Within r²SCAN+SOC, the (110) surface of Cs2KRhF6 (Fm-3m) (9.6 Å film) (remark: doubtful: it includes the strain energy of another functional's geometry) is found to have a surface formation energy of 0.4 J/m^2.
the ScV2Ga4 (101) surface (I4/mmm) (8.0 Å slab) was studied in PET-OMAD-S (machine-learned potential), where its surface formation energy equals 1.6 J/m^2.
Within r2SCAN meta-GGA, the LiBaGaP2 (100) surface (C2/m) (16.2 Å slab) is found to have a surface formation energy of 1.0 J/m^2.
The (010) surface of Li2S (Pnma) (9.4 Å film) was studied in DFT (PBEsol), where its surface formation energy equals 0.6 J/m^2.
Within HSE06 hybrid DFT, the (10-11) surface of Pd4Ag (R-3m) (4.8 Å film) (remark: doubtful: it includes the strain energy of another functional's geometry) is found to have a surface formation energy of 1.4 J/m^2.
the BaSr2Sc2O6 (101) surface (I4/mmm) (8.0 Å slab) was studied in SCAN+rVV10 (remark: doubtful: it includes the strain energy of another functional's geometry), where its surface formation energy equals 0.9 J/m^2.
Within DFT (PBEsol), the (010) surface of Zr2Ta3Si4 (P21/c) (3.4 Å film) is found to have a surface formation energy of 2.7 J/m^2.
the TaIrZn2 (100) surface (I-4m2) (8.3 Å slab) was studied in PET-OMat-S (machine-learned potential), where its surface formation energy equals 1.7 J/m^2.
the MgScS2 (11-20) surface (R-3m) (5.4 Å slab) was studied in mBEEF (remark: doubtful: it includes the strain energy of another functional's geometry), where its surface formation energy equals 1.0 J/m^2.
the Ni2CuAl4 (11-20) surface (R3m) (4.1 Å slab) was studied in r²SCAN+rVV10, where its surface formation energy equals 1.7 J/m^2.
Within HISS+SOC, the LaAgO (100) surface (P4/nmm) (8.0 Å slab) (remark: doubtful: it includes the strain energy of another functional's geometry) is found to have a surface formation energy of 0.7 J/m^2.
The (101) surface of Ag2Cu3 (I4/mmm) (8.2 Å film) was studied in r2SCAN meta-GGA, where its surface formation energy equals 1.4 J/m^2.
Within HSE06 hybrid DFT, the HgZn2S2Se (11-20) surface (R3m) (7.9 Å slab) is found to have a surface formation energy of 0.2 J/m^2.
Within r²SCAN+D3(BJ)-ATM+SOC, the (100) surface of SnHg3Se4 (I-42m) (9.4 Å film) (remark: doubtful: it includes the strain energy of another functional's geometry) is found to have a surface formation energy of 0.4 J/m^2.
the LaIr2B2C (100) surface (I4/mmm) (5.8 Å slab) was studied in MACE-MPA-0 (machine-learned potential), where its surface formation energy equals 1.9 J/m^2.
the RbCrVCl6 (11-20) surface (P312) (9.3 Å slab) was studied in HSE12s (remark: doubtful: it includes the strain energy of another functional's geometry), where its surface formation energy equals 0.4 J/m^2.
Within PET-MAD-S 1.6 (machine-learned potential), the Ti4Mo3 (010) surface (Cm) (4.7 Å slab) is found to have a surface formation energy of 2.6 J/m^2.
Within HSE06 hybrid DFT, the LaIr4Ge6 (001) surface (I-42m) (13.4 Å slab) (remark: doubtful: it includes the strain energy of another functional's geometry) is found to have a surface formation energy of 1.3 J/m^2.
the PdAu3Cu2In3 (10-10) surface (P-62m) (19.8 Å slab) was studied in HSE06 hybrid DFT (remark: doubtful: it includes the strain energy of another functional's geometry), where its surface formation energy equals 1.0 J/m^2.
Within HISS, the (110) surface of RbK2P (Fm-3m) (11.2 Å film) (remark: doubtful: it includes the strain energy of another functional's geometry) is found to have a surface formation energy of 0.3 J/m^2.
Within HSE06 hybrid DFT, the (001) surface of Ca2GeS4 (Fddd) (11.3 Å film) is found to have a surface formation energy of 0.4 J/m^2.
the TiWCu (100) surface (P4/nmm) (6.3 Å slab) was studied in r²SCAN+D3(BJ), where its surface formation energy equals 3.5 J/m^2.
Within HSE06 hybrid DFT, the ordered Mg0.4Hg0.2Zn0.4Se (11-20) surface (R3m) (6.2 Å slab) is found to have a surface formation energy of 0.4 J/m^2.
Within r2SCAN meta-GGA, the Np2Ni2In (100) surface (P4/mbm) (7.0 Å slab) (remark: not the ground state; doubtful: it includes the strain energy of another functional's geometry) is found to have a surface formation energy of 1.4 J/m^2.
The (001) surface of NbMoSi (Pnma) (4.0 Å film) was studied in PET-MAD-S 1.6 (machine-learned potential), where its surface formation energy equals 2.6 J/m^2.
the Mn2Ga3 (110) surface (P4/m) (8.5 Å slab) was studied in r2SCAN meta-GGA, where its surface formation energy equals 1.3 J/m^2.
The (110) surface of Cs2RbAsF6 (Fm-3m) (13.3 Å film) was studied in DFT-LDA (remark: doubtful: it includes the strain energy of another functional's geometry), where its surface formation energy equals 0.3 J/m^2.
the PtSTe (001) surface (P21/m) (13.4 Å slab) was studied in MACE-MPA-0 (machine-learned potential), where its surface formation energy equals 0.9 J/m^2.
the Fr2TaOCl5 (100) surface (I4mm) (10.6 Å slab) was studied in PET-MAD-S 1.6 (machine-learned potential), where its surface formation energy equals 0.2 J/m^2.
the HfPo (11-20) surface (P63/mmc) (9.3 Å slab) was studied in WC, where its surface formation energy equals 0.9 J/m^2.
the IrGeSe (100) surface (P21) (11.2 Å slab) was studied in HSE06 hybrid DFT (remark: doubtful: it includes the strain energy of another functional's geometry), where its surface formation energy equals 1.0 J/m^2.
Within DFT (PBEsol), the (001) surface of NiAu8 (I4/mmm) (6.0 Å film) is found to have a surface formation energy of 1.3 J/m^2.